Calculated properties

We ran r²SCAN on Ga-doped Ge (Fd-3m, 3.4×10²⁰ cm⁻³, 0.781 at.% substitutional Ga) (periodic charge-neutral doping, pristine r2SCAN lattice constants, SOC not included, using the L-valley conduction band edge) (remark: not checked against measurements) and found that its Fermi level position below the VBM in a rigid-band model of the undoped host with the same number of holes is 0.214 eV and its g(EF) of the undoped host in the rigid-band model at equal hole concentration is 2.6e+21 per eV per cm³. We ran PBE0-D3(BJ)/SMD//B3LYP-D4 on the aqueous cleavage of the Ti-O bond of TiF3-OTi(OH)3 (a cluster model of TiO2) by acid hydrolysis with H3O⁺ (3 further explicit waters, etchant at 1 mol/L, hydrolysis) (remark: this method missed its lab check; probably too high, as the hydronium must stay beside the bond; the metal has fewer neighbors than in many solids, so may react far more easily than its film; the metal may hold too few waters; ωB97M-V's barriers on metals are below measured ones; forms with a further bridge, which can be much lower, were left out) and found that its Gibbs free energy of activation ΔG‡ at 25 °C for the greatest climb from the reactants or any previously reached minimum is 51.2 kJ/mol and its base-10 logarithm of the per-bond Eyring rate in s⁻¹ at 25 °C and an etchant concentration of 1 mol L⁻¹ is 3.8.